DFT results

SnGeS2 in Cm, +1.5% (001) biaxial strain; r²SCAN (remark: doubtful: it relaxed to a cell whose proportions differ from the given one's by over 8%); average in-plane stress (tensile positive) 0.592 GPa